Calculated properties

- Al3CoRhRu (P3m1, No. 156): HSE06 DOS near E_F (about ±0.2 eV) 0.179 states/eV per atom
- MoNb4, (110) surface slab, ≈10-Å-thick layer, film plane {310} in the underlying cubic frame, outermost Nb exchanged for Ni: HSEsol DOS near E_F (about ±0.2 eV) 0.668 states/eV per atom
- Hf2ZrC2N (P-3m1), (11-20) surface, 9.8 Å film: WC DOS near E_F (about ±0.2 eV) 0.322 states/eV per atom
- Cu3NiCo2 (P3m1, No. 156), (11-20) surface plane, 6.2-Å-thick slab: PBEsol DOS near E_F (about ±0.2 eV) 0.965 states/eV per atom, spin polarization P close to the Fermi level -65.62 %, highest spin moment of any atom 1.905 μB
- PdLaGe2 (Cmcm, No. 63): HSE06 DOS near E_F (about ±0.2 eV) 0.308 states/eV per atom
- Al5Mn2Sc (I4/mmm, No. 139), (100) surface plane, 5.9-Å-thick slab: r²SCAN DOS near E_F (about ±0.2 eV) 0.595 states/eV per atom, highest spin moment of any atom 3.920 μB
- cesium hexabromotungstate(IV) (Cs2WBr6) (Fm-3m, No. 225): AM05 DOS near E_F (about ±0.2 eV) 1.324 states/eV per atom
- Ni7Pd3 (C2/m, No. 12): r²SCAN DOS near E_F (about ±0.2 eV) 1.203 states/eV per atom, spin polarization P close to the Fermi level -78.03 %, highest spin moment of any atom 0.921 μB
- CoVGe (Pnma, No. 62), (100) surface plane, 14.9-Å-thick slab: r2SCAN+rVV10 DOS near E_F (about ±0.2 eV) 0.576 states/eV per atom
- Ta2CrS6 (C2/m), sheet, 1 layer: PBEsol DOS near E_F (about ±0.2 eV) 0.283 states/eV per atom, spin polarization P close to the Fermi level -47.50 %, highest spin moment of any atom 2.853 μB
- Hf2MgC (R-3m, No. 166), (11-20) surface plane, 9.8-Å-thick slab: r²SCAN DOS near E_F (about ±0.2 eV) 0.692 states/eV per atom
- Mg2Ni3As (P63/mmc), (10-10) surface, 12.9 Å film: r²SCAN DOS near E_F (about ±0.2 eV) 0.584 states/eV per atom